indium gallium zinc oxide in #10, point defect Re_Ga, Ga and Zn ordered in rows, charge +3, spin 1/2, about Cs symmetry, nucleus: O with 1 Re at 1.79 Å, 1 Ga at 2.07 Å and 1 Zn at 2.22 Å, 1.79 Å from the atom with the most spin, mean of 2 alike; r2SCAN on HSE06 geometries (remark: in a test radical the isotropic part was over 25% off the all-electron value); isotropic ¹⁷O hyperfine coupling a -4.83 MHz; axial ¹⁷O hyperfine coupling b (A∥ = a + 2b) -5.68 MHz
clean (-111) face of HfO2 in the monoclinic phase, surface Hf atom (bonded to 6 O, and to C of the adsorbate; 1.4 Å below the adsorbate-free surface's top heavy atom) beside intact adsorbed Ru(EtCp)2, areal coverage of 0.76 per square nanometer; PBEsol ΔSCF on r2SCAN+rVV10 geometries (remark: its lab check passed, but had no case like this; its calibration, in a metal, may not carry over; less sure for a transition metal in a compound); core-level Hf 4f7/2 binding energy (from the vacuum level of the adsorbate-free surface, calibrated to one measured line) 21.28 eV
pentamolybdenum trisilicide(101) surface in #140, outer planes as cut: Si/Mo/MoSi/Mo at depths of 0.0/0.3/0.4/0.5 Å, axes: 9.7 × 9.7 × 4.9 Å; RPBE//rev-vdW-DF2 (remark: not checked against measurements); work function 4.3 eV
amorphous indium gallium zinc oxide with an atomic ratio of In:Ga:Zn = 2:1:3, In atom (neighbours O at 2.08, 2.15, 2.23 and 2.43 Å; H at 2.02 Å; nearest metal Zn at 3.04 Å; 2.02 Å from the defect) at an O vacancy holding one H (charge 0; as H on metal; the missing O was bonded to 2 In and 1 Zn; nearest metals Zn at 1.8 Å, In at 2.1 Å, In at 2.3 Å, In at 3.4 Å and Zn at 3.4 Å); DFT (r2SCAN) (remark: not checked against measurements; a learned potential made the glass; it may ionize in a larger cell; this method's Ga and In couplings were 30 to 70% too small in two measured radicals; the isotropic part lacks core polarization; this form is never the stable one in HSE06); isotropic ¹¹⁵In hyperfine coupling 1674 MHz; principal ¹¹⁵In hyperfine value (smallest in size) 1629 MHz; principal ¹¹⁵In hyperfine value (middle in size) 1630 MHz; principal ¹¹⁵In hyperfine value (largest in size) 1762 MHz
bare Ru(0001), reaction triazole → C2H2N3* + H* (by N-H scission; triazole = 1,2,4-triazole), 1.01 nm² cell; RPBE//r2SCAN+rVV10 (remark: not checked against measurements); reaction energy (from the separated reactants to the adsorbed products) -1.14 eV
methylated amorphous SiO2 (a model of SiOCH), with 2.8 Si-CH3 and 1.4 OH per nm², reaction [C8H17O3P]H* + Ru(EtCp)2 → [C8H17O3P]Ru(EtCp)* + EtCpH (Ru(EtCp)2 = bis(ethylcyclopentadienyl)ruthenium) at a full inhibitor layer of octylphosphonic acid (bound by OctPO3H2 + OH* → PC8H18O3* + H2O; 0.7 per nm²), 1.45 nm² cell, gas at 10 Pa; transition-state theory on ωB97M-V//r2SCAN+rVV10 (remark: not checked against measurements; one patch of a glass that a learned potential made; the separated products may be too high; the slab may have a lower form; with estimated vibrations); Arrhenius activation energy of desorption of the gaseous product (250 °C) 1.55 eV; log10 of the rate constant of desorption of the gaseous product in s⁻¹ (250 °C) 4.3
Cl-terminated Si(100)-(2×1), one Cl per surface dimer atom, MoO2Cl2 adsorbed, cell footprint 1.18 nm², gas pressure set to 10 Pa; transition-state theory on HSE06-D3(BJ)//r2SCAN+rVV10 (remark: not checked against measurements); log10 of the equilibrium fractional coverage by the intact molecule, ignoring reactions (250 °C) -9.2
amorphous Al2O3 film surface with an areal OH density of 7.2/nm², reaction O-H* + Mo(MeCp)(CO)2(NO) → O-Mo(CO)2(NO)* + MeCpH (Mo(MeCp)(CO)2(NO) = dicarbonyl(methylcyclopentadienyl)(nitrosyl)molybdenum) at a full inhibitor layer of (dimethylamino)trimethylsilane (bound by SiMe3(NMe2) + H* → SiC3H9* + C2H7N; 2.7 per nm²), A = 1.11 nm² per cell; HSE06-D3(BJ)//r2SCAN+rVV10 (remark: not checked against measurements; one patch of a glass that a learned potential made; the slab has a lower form); reaction energy (from the separated reactants to the adsorbed products) 1.95 eV; reaction energy (from the separated reactants to the separated products) 1.08 eV
an isolated pair of neutral Na and Bi atoms, lowest electronic state found, spin-unrestricted; scalar-relativistic r2SCAN; net number of unpaired spins (2.4 Å apart) 2; net number of unpaired spins (2.6 Å apart) 2
gas-phase reaction ZrCl2(OH)⁻ → ZrCl2⁻ + OH; ωB97M-V//ωB97X-D3(BJ) (remark: not checked against measurements); dissociation energy at 0 K 5.15 eV
gas-phase addition reaction of MoO2I2 with N2H4 giving MoO(NH2NH)(OH)I2; transition-state theory with Eckart tunneling on CCSD(T)//ωB97X-D3(BJ) (remark: not checked against measurements; may be far slower at low pressure; its basis overbinds saddles with such heavy atoms, so the barrier is probably too low); log10 of the rate constant in cm³ molecule⁻¹ s⁻¹ (100 °C, high-pressure limit) -22.9; log10 of the rate constant in cm³ molecule⁻¹ s⁻¹ (200 °C, high-pressure limit) -21.4; log10 of the rate constant in cm³ molecule⁻¹ s⁻¹ (300 °C, high-pressure limit) -20.3; log10 of the rate constant in cm³ molecule⁻¹ s⁻¹ (400 °C, high-pressure limit) -19.5
cleavage of the Si–Ge bond by aqueous OH⁻ in the SiHF2-GeH3 cluster model of SiGe, microsolvated by 3 extra waters, 1 mol/L etchant, associative route; ωB97M-V/C-PCM//B3LYP-D4 (remark: this method missed its lab check; the change with temperature is unreliable; rough, as its top isn't a saddle; ωB97M-V's barriers for Ge and SiGe are far above those from measured etch rates); log10 of the Eyring rate per bond in s⁻¹ (80 °C, 1 mol/L of etchant) 5.7
polar orthorhombic (Pca21) HfO2 with La on 6.25% of the cation sites and compensating vacancies on 1.56% of the O sites, (001) film at -1% biaxial strain, one quasi-random Hf30La2O63 cell, single domain, axis 1 the long one and 3 along the polarization as counted from fluorite; r2SCAN+rVV10 (remark: not checked against measurements); piezoelectric constant d33,f of a clamped film (along its normal) -3.08 pm/V
the reaction Si(CH3)3(OH)* → Si(CH3)3* + OH* on Mo(110); rev-vdW-DF2 (remark: not checked against measurements); reaction energy (each species adsorbed separately) -0.76 eV
Al3Ru2 in #139, point defect W_Ru; DFT (r2SCAN); relaxation volume (245-site supercell) 5.6 Å³; distance from the defect atom to the nearest Ru atom 2.46 Å; displacement of the W defect atom from the center of its site 0.32 Å
CH2 adsorbed on Si-terminated C49-TiSi2(021) (axes a < c < b); r2SCAN+rVV10//rev-vdW-DF2 (remark: the same calculation in rev-vdW-DF2 missed its lab check); formation energy (against CH4(g) and H2(g)) 0.61 eV
single N-for-O substitution in an amorphous oxide with cation composition In:Ga:Zn = 4:1:1, on a fourfold-coordinated O site with In neighbors at 2.12, 2.15, 2.17 and 2.20 Å in the defect-free host; hybrid DFT (HSE06) (remark: a learned potential made the glass; not checked against measurements, and a related check on crystals missed; one site in one model); transition level above valence band (+1/-1) 1.48 eV
amorphous In-Ga-Zn oxide (In:Ga:Zn = 2:1:1), O atom (bonded to 4 In at 2.07 to 2.33 Å), defect-free, quenched sample 6; r2SCAN with semicore states (remark: such values missed their lab check; a learned potential made the glass; the sign means little, as η is near 1); quadrupole coupling C_Q of ¹⁷O -2.55 MHz
extra Bi atom in fluorosilicate glass (SiOF) with 7% F, charge state q = -1, electron chemical potential at midgap, average over the cells' most stable sites; PBEsol on r2SCAN geometries (remark: not checked against measurements; the glass is a bond-switching model); solution energy (against bulk Bi) 5.13 eV; solution energy (against a free Bi atom) 2.23 eV
amorphous-phase Sc2O3, reaction Sc-O + H2O → Sc-OH + H-O of one molecule with one Sc-O bond, for one 2.14 Å Sc–O linkage taken as typical, its attacked Sc having 6 bonds to O and its outgoing O bridging 4 Sc at 97°, 98° and 118° to the linkage; r2SCAN+rVV10 (remark: this method missed its lab check on reaction energies; a learned potential made the glass; other bonds change too; the search is unsure in glasses with a metal; the attacked bond doesn't fully break); free energy of reaction (each gas at 1 bar, 25 °C) 2.02 eV; free energy of reaction (each gas at 1 bar, 400 °C) 2.67 eV; free energy of reaction (each gas at 1 bar, 900 °C) 3.50 eV
bare W(110) surface, tetrakis(dimethylamido)hafnium adsorbed on a full inhibitor layer of 1,2,4-triazole (bound by triazole → C2H3N3*; 2.7 per nm²), A = 1.48 nm² per cell; transition-state theory on rev-vdW-DF2//r2SCAN+rVV10 (remark: not checked against measurements; with estimated vibrations); Arrhenius activation energy of molecular desorption (250 °C) 1.23 eV; log10 of the rate constant of molecular desorption in s⁻¹ (150 °C) 9.0; log10 of the rate constant of molecular desorption in s⁻¹ (250 °C) 11.8
flat-layered hexagonal phase of ZnO, with out-of-plane buckling not allowed, unstrained; DFT (PBEsol); lattice constant a 3.410 Å; lattice constant c 4.487 Å
germanium in #227, B on Ge's site at the coherent twin boundary on (111), defect charge 0, associated charge carrier included, high-doping limit; r2SCAN (VASP); Bader charge of B (on the site nearest the fault plane) -0.3 e; shortest B-Ge distance (on the site nearest the fault plane) 2.155 Å; displacement of B off its site (on the site nearest the fault plane) 0.00 Å; Bader charge of B (far from the fault) -0.3 e; shortest B-Ge distance (far from the fault) 2.149 Å; displacement of B off its site (far from the fault) 0.00 Å
polar orthorhombic (Pca21) ZrO2 with Ti on 6.25% of the cation sites, stress-free, one quasi-random Zr30Ti2O64 cell, single domain, axis 1 the long one and 3 along the polarization as counted from fluorite; hybrid DFT (HSE06) (remark: not checked against measurements); piezoelectric constant e33 -1.69 C/m²; piezoelectric constant e31 -2.92 C/m²; piezoelectric constant e32 -2.18 C/m²; piezoelectric constant e15 -0.51 C/m²; piezoelectric constant e24 0.63 C/m²
amorphous indium gallium zinc oxide with an atomic ratio of In:Ga:Zn = 4:2:3, In atom (bonded to 5 O; 3.39 Å from the defect) at interstitial H (charge +1; as a hydroxyl; nearest metals Zn at 2.4 Å, In at 2.4 Å, In at 2.7 Å, In at 2.8 Å and In at 3.0 Å); HSE06 on r2SCAN geometries (remark: such values missed their lab check, which had only other elements; a learned potential made the glass); quadrupole coupling C_Q of ¹¹⁵In -101 MHz
SiO2 on Si3N4, Si atom (bonded to 4 N at 1.69 to 2.03 Å; 2.9 Å from the defect's centre; 5.2 Å into the amorphous Si3N4 from the interface) at an N vacancy (charge +1; 5.8 Å into the amorphous Si3N4 from the interface) in a stack; r2SCAN ΔSCF on HSE06 geometries (remark: atoms' shifts narrowly missed their lab check; one small model of the interface; atoms move off their sites; the frozen core made Si's shifts 12% too large in test molecules); core-level Si 2p binding-energy shift (relative to the same atom without the defect) 0.58 eV
bixbyite In2O3 in Ia-3, Sn on In's site next to a vacancy of In, charge -1, spin 1/2, on the In site with 6 O at a mean 2.18 Å and the In site with 6 O at a mean 2.19 Å, about C1 symmetry, nucleus: In with 6 O at 2.16 to 2.20 Å, 2.2 Å from the atom with the most spin; hybrid DFT (HSE06) (remark: this charge is never the stable one; the isotropic part lacks core polarization); principal ¹¹⁵In hyperfine value (smallest in size) -158 MHz; principal ¹¹⁵In hyperfine value (middle in size) -160 MHz; principal ¹¹⁵In hyperfine value (largest in size) -161 MHz
elemental tantalum in #229, vacancy-mediated tungsten diffusion, occupying the Ta lattice site, associated with a missing Ta atom; PBEsol on r2SCAN geometries (remark: the same calculation in r2SCAN missed its lab check on differences between solutes); activation energy of diffusion with equilibrium vacancies 4.69 eV; activation energy of diffusion at a fixed vacancy concentration 1.42 eV
4H-carborundum, F_C-Va_Si complex, at the h site of Si and the k site of C, spin moment 1 μB in charge state +2 and 2 μB in charge state +1; HISS (remark: may be a broken-symmetry spin state; such barriers missed their lab check, and real ones can be far lower); classical capture barrier from the configuration-coordinate curves (hole capture at charge +1) 0.75 eV; Marcus capture barrier (hole capture at charge +1) 0.75 eV
Li + Mg system (two neutral atoms in free space), lowest potential curve found, separated-atom asymptote set to zero; scalar-relativistic Hartree-Fock (remark: not checked against measurements); interaction energy (2 Å apart) 1.731 eV; interaction energy (2.2 Å apart) 0.995 eV; interaction energy (2.4 Å apart) 0.522 eV; interaction energy (2.6 Å apart) 0.245 eV
gallium(III) antimonide, point defect Cl_Sb; r2SCAN+rVV10; unpaired electrons (charge -1) 1; unpaired electrons (charge -2) 0.0
surface reaction CH2CO_ads → CHCO_ads + H_ads on single-crystal Ni(111); rev-vdW-DF2; C-H distance in the transition state (breaking bond) 1.39 Å; magnitude of the transition state's imaginary frequency (rigid slab) 615 cm-1; net Bader charge on the adsorbate in the transition state -0.70 e; zero-point correction to the forward barrier -0.16 eV